Calculated properties

SnSi₂As₄ [P4̄2m, No. 111] was studied in r²SCAN (remark: may be too low, without LO-TO splitting), where its largest phonon frequency in the Brillouin zone equals 421 cm^-1.
Within r²SCAN+rVV10, BaAgAuGeSe₄ [C2, No. 5] is found to have a largest phonon frequency in the Brillouin zone of 292 cm^-1, a highest zone-center longitudinal optical phonon frequency of 292 cm^-1, an average phonon wavenumber of 123 cm^-1, a Debye temperature θ_D from the average phonon frequency of 236 K, a largest phonon DOS gap of 40 cm^-1 and a ZPE of 22.9 meV/atom.
LiO₂ [P2₁/c, No. 14] was studied in r²SCAN (remark: has imaginary modes; may be too low, without LO-TO splitting), where its largest phonon frequency in the Brillouin zone equals 1246 cm^-1.
Within r²SCAN+rVV10, Mg₄ZnSe₅ [R3m, No. 160] is found to have a largest phonon frequency in the Brillouin zone of 348 cm^-1, a highest zone-center longitudinal optical phonon frequency of 348 cm^-1, an average phonon wavenumber of 186 cm^-1, a Debye temperature θ_D from the average phonon frequency of 356 K, a largest phonon DOS gap of 48 cm^-1 and a ZPE of 34.6 meV/atom.
Within r²SCAN, Ga4SnS7 [Pc] is found to have a largest phonon frequency in the Brillouin zone of 408 cm^-1, a highest zone-center longitudinal optical phonon frequency of 408 cm^-1, an average phonon wavenumber of 217 cm^-1, a Debye temperature θ_D from the average phonon frequency of 416 K, a largest phonon DOS gap of 32 cm^-1 and a ZPE of 40.3 meV/atom.
ZrFeP [Pnma] was studied in r²SCAN, where its largest phonon frequency in the Brillouin zone equals 389 cm^-1, its average phonon wavenumber equals 229 cm^-1, its Debye temperature θ_D from the average phonon frequency equals 440 K, its largest phonon DOS gap equals 59 cm^-1, its ZPE equals 42.6 meV/atom and its heat capacity per unit mass at constant volume and 298 K equals 0.376 kJ/(kg K).
In the lab, BaSi2 (Pnma) shows a Debye temperature of 260 K. Within r²SCAN, orthorhombic BaSi₂ is found to have a largest phonon frequency in the Brillouin zone of 507 cm^-1, an average phonon wavenumber of 191 cm^-1, a Debye temperature θ_D from the average phonon frequency of 367 K, a largest phonon DOS gap of 122 cm^-1, a ZPE of 35.6 meV/atom and a heat capacity per unit mass at constant volume and 298 K of 0.351 kJ/(kg K).
Experiment gives CaMg2 (P63/mmc) a Debye temperature of 426 K (from elastic constants). C14 CaMg₂ was studied in r²SCAN, where its largest phonon frequency in the Brillouin zone equals 286 cm^-1, its average phonon wavenumber equals 159 cm^-1, its Debye temperature θ_D from the average phonon frequency equals 305 K, its largest phonon DOS gap equals 0 cm^-1, its ZPE equals 29.5 meV/atom and its heat capacity per unit mass at constant volume and 298 K equals 0.801 kJ/(kg K).
Within r²SCAN+U, Ni₂Te₃O₈ [C2/c, No. 15] is found to have a largest phonon frequency in the Brillouin zone of 762 cm^-1, a highest zone-center longitudinal optical phonon frequency of 762 cm^-1, an average phonon wavenumber of 342 cm^-1, a Debye temperature θ_D from the average phonon frequency of 656 K, a largest phonon DOS gap of 33 cm^-1 and a ZPE of 63.6 meV/atom.
Within r²SCAN, NaBO2 [R-3c] is found to have a largest phonon frequency in the Brillouin zone of 1589 cm^-1, an average phonon wavenumber of 527 cm^-1, a Debye temperature θ_D from the average phonon frequency of 1011 K, a largest phonon DOS gap of 188 cm^-1, a ZPE of 98.0 meV/atom and a heat capacity per unit mass at constant volume and 298 K of 0.977 kJ/(kg K).
Within r²SCAN+U, ZnMnTi(PO4)3 [Cc] is found to have a largest phonon frequency in the Brillouin zone of 1262 cm^-1, a highest zone-center longitudinal optical phonon frequency of 1262 cm^-1, an average phonon wavenumber of 486 cm^-1, a Debye temperature θ_D from the average phonon frequency of 932 K, a largest phonon DOS gap of 217 cm^-1 and a ZPE of 90.4 meV/atom.
CeCr(BO3)2 [R-3] was studied in r²SCAN+U, where its largest phonon frequency in the Brillouin zone equals 1357 cm^-1, its highest zone-center longitudinal optical phonon frequency equals 1357 cm^-1, its average phonon wavenumber equals 524 cm^-1, its Debye temperature θ_D from the average phonon frequency equals 1004 K, its largest phonon DOS gap equals 263 cm^-1 and its ZPE equals 97.4 meV/atom.
Within r²SCAN, Sr₂Ag₂RuO₆ [C2/m, No. 12] (remark: has imaginary modes; may be too low, without LO-TO splitting) is found to have a largest phonon frequency in the Brillouin zone of 666 cm^-1.
Li₂HfF₆ [P3̄1m, No. 162] was studied in r²SCAN, where its largest phonon frequency in the Brillouin zone equals 607 cm^-1, its highest zone-center longitudinal optical phonon frequency equals 607 cm^-1, its average phonon wavenumber equals 297 cm^-1, its Debye temperature θ_D from the average phonon frequency equals 570 K, its largest phonon DOS gap equals 7 cm^-1 and its ZPE equals 55.3 meV/atom.
Sr₂PbO₄ [Pbam, No. 55] was studied in r²SCAN, where its largest phonon frequency in the Brillouin zone equals 557 cm^-1, its highest zone-center longitudinal optical phonon frequency equals 557 cm^-1, its average phonon wavenumber equals 263 cm^-1, its Debye temperature θ_D from the average phonon frequency equals 504 K, its largest phonon DOS gap equals 0 cm^-1 and its ZPE equals 48.8 meV/atom.
nickelphosphide (Ni₃P) was studied in r²SCAN, where its largest phonon frequency in the Brillouin zone equals 428 cm^-1, its average phonon wavenumber equals 228 cm^-1, its Debye temperature θ_D from the average phonon frequency equals 437 K, its largest phonon DOS gap equals 47 cm^-1, its ZPE equals 42.3 meV/atom and its heat capacity per unit mass at constant volume and 298 K equals 0.430 kJ/(kg K).
Within r²SCAN, MgPdRh₂O₆ [Cmmm, No. 65] (remark: has imaginary modes; may be too low, without LO-TO splitting) is found to have a largest phonon frequency in the Brillouin zone of 756 cm^-1.
KVO₂(SO₄) [P2₁2₁2₁, No. 19] was studied in r²SCAN, where its largest phonon frequency in the Brillouin zone equals 1296 cm^-1, its highest zone-center longitudinal optical phonon frequency equals 1296 cm^-1, its average phonon wavenumber equals 452 cm^-1, its Debye temperature θ_D from the average phonon frequency equals 867 K, its largest phonon DOS gap equals 96 cm^-1 and its ZPE equals 84.0 meV/atom.
GeNb2O6 [R3m] was studied in r²SCAN, where its largest phonon frequency in the Brillouin zone equals 962 cm^-1, its highest zone-center longitudinal optical phonon frequency equals 956 cm^-1, its average phonon wavenumber equals 347 cm^-1, its Debye temperature θ_D from the average phonon frequency equals 665 K, its largest phonon DOS gap equals 93 cm^-1 and its ZPE equals 64.5 meV/atom.
Ba₂CaCrO₆ [Fm3̄m, No. 225] was studied in r²SCAN, where its largest phonon frequency in the Brillouin zone equals 761 cm^-1, its average phonon wavenumber equals 290 cm^-1, its Debye temperature θ_D from the average phonon frequency equals 556 K, its largest phonon DOS gap equals 64 cm^-1, its ZPE equals 53.9 meV/atom and its heat capacity per unit mass at constant volume and 298 K equals 0.444 kJ/(kg K).
Within r²SCAN+U, FeVMoO₇ [P1̄, No. 2] is found to have a largest phonon frequency in the Brillouin zone of 1036 cm^-1, a highest zone-center longitudinal optical phonon frequency of 1029 cm^-1, an average phonon wavenumber of 395 cm^-1, a Debye temperature θ_D from the average phonon frequency of 757 K, a largest phonon DOS gap of 177 cm^-1 and a ZPE of 73.4 meV/atom.
Within r²SCAN, AcHS [P63/mmc] is found to have a largest phonon frequency in the Brillouin zone of 1170 cm^-1, a highest zone-center longitudinal optical phonon frequency of 1170 cm^-1, an average phonon wavenumber of 409 cm^-1, a Debye temperature θ_D from the average phonon frequency of 784 K, a largest phonon DOS gap of 339 cm^-1 and a ZPE of 76.0 meV/atom.
Within r²SCAN, Mo₃Al₈ [C2/m, No. 12] (remark: may be too low, without LO-TO splitting) is found to have a largest phonon frequency in the Brillouin zone of 430 cm^-1.
Within r²SCAN, SrPdGa3 [Cmcm] is found to have a largest phonon frequency in the Brillouin zone of 218 cm^-1, an average phonon wavenumber of 132 cm^-1, a Debye temperature θ_D from the average phonon frequency of 253 K, a largest phonon DOS gap of 8 cm^-1, a ZPE of 24.5 meV/atom and a heat capacity per unit mass at constant volume and 298 K of 0.298 kJ/(kg K).
Within r²SCAN+rVV10, K₂ZnTe₂ [Ibam, No. 72] is found to have a largest phonon frequency in the Brillouin zone of 195 cm^-1, an average phonon wavenumber of 103 cm^-1, a Debye temperature θ_D from the average phonon frequency of 197 K, a largest phonon DOS gap of 0 cm^-1, a ZPE of 19.1 meV/atom and a heat capacity per unit mass at constant volume and 298 K of 0.305 kJ/(kg K).
As measured, Ga0.5In0.5As (alloy, F-43m) has a zone-centre LO phonon of 28.9 meV (film, 300 K, InAs-like mode, infrared reflection). Within r²SCAN+rVV10, InGaAs2 [I-42d] is found to have a largest phonon frequency in the Brillouin zone of 275 cm^-1, a highest zone-center longitudinal optical phonon frequency of 275 cm^-1, an average phonon wavenumber of 164 cm^-1, a Debye temperature θ_D from the average phonon frequency of 315 K, a largest phonon DOS gap of 6 cm^-1 and a ZPE of 30.5 meV/atom.
MgCdZn₂Te₄ [I4̄2m, No. 121] was studied in r²SCAN+rVV10, where its largest phonon frequency in the Brillouin zone equals 286 cm^-1, its highest zone-center longitudinal optical phonon frequency equals 286 cm^-1, its average phonon wavenumber equals 129 cm^-1, its Debye temperature θ_D from the average phonon frequency equals 248 K, its largest phonon DOS gap equals 62 cm^-1 and its ZPE equals 24.0 meV/atom.
CuMg₂(PO₄)₂ [P1̄, No. 2] was studied in r²SCAN, where its largest phonon frequency in the Brillouin zone equals 1200 cm^-1, its highest zone-center longitudinal optical phonon frequency equals 1188 cm^-1, its average phonon wavenumber equals 491 cm^-1, its Debye temperature θ_D from the average phonon frequency equals 943 K, its largest phonon DOS gap equals 272 cm^-1 and its ZPE equals 91.4 meV/atom.
Ca₂Cr₃O₈ [P1̄, No. 2] was studied in r²SCAN+U, where its largest phonon frequency in the Brillouin zone equals 741 cm^-1, its highest zone-center longitudinal optical phonon frequency equals 729 cm^-1, its average phonon wavenumber equals 387 cm^-1, its Debye temperature θ_D from the average phonon frequency equals 742 K, its largest phonon DOS gap equals 7 cm^-1 and its ZPE equals 71.9 meV/atom.
β-Cu₂V₂O₇ [C2/c, No. 15] was studied in r²SCAN, where its largest phonon frequency in the Brillouin zone equals 1006 cm^-1, its highest zone-center longitudinal optical phonon frequency equals 1006 cm^-1, its average phonon wavenumber equals 386 cm^-1, its Debye temperature θ_D from the average phonon frequency equals 740 K, its largest phonon DOS gap equals 81 cm^-1 and its ZPE equals 71.7 meV/atom.
Within r²SCAN, NiSi2P3 [Imm2] is found to have a largest phonon frequency in the Brillouin zone of 517 cm^-1, an average phonon wavenumber of 311 cm^-1, a Debye temperature θ_D from the average phonon frequency of 597 K, a largest phonon DOS gap of 48 cm^-1, a ZPE of 57.8 meV/atom and a heat capacity per unit mass at constant volume and 298 K of 0.586 kJ/(kg K).
When InP (F-43m) is measured, the Debye temperature is 425 K (quoted as acoustic-phonon Debye temperature, approximate). When InP (zinc blende, F-43m) is measured, the zone-centre LO phonon is 42.7 meV, or 344 cm⁻¹ (single crystal, 300 K). WZ InP was studied in r²SCAN+rVV10, where its largest phonon frequency in the Brillouin zone equals 346 cm^-1, its highest zone-center longitudinal optical phonon frequency equals 343 cm^-1, its average phonon wavenumber equals 207 cm^-1, its Debye temperature θ_D from the average phonon frequency equals 397 K, its largest phonon DOS gap equals 128 cm^-1 and its ZPE equals 38.5 meV/atom.